Computed values

Compound	System	Method	Remark	Shortest bond length Ru-Ru [Å]	Longest bond length Ru-Ru [Å]	Bond length Ru-C (to the adsorbate) [Å]
bare (0001)-oriented ruthenium surface	surface Ru atom (bonded to 9 Ru, and to C of the adsorbate; level with the adsorbate-free surface's top heavy atom; one of 6 alike) beside reacted InMe3 (split into CH3In (on Ru) and 2 × CH3 (on Ru)), coverage 0.99 per nm²	r²SCAN+rVV10	other products may be lower	2.58	2.73	2.29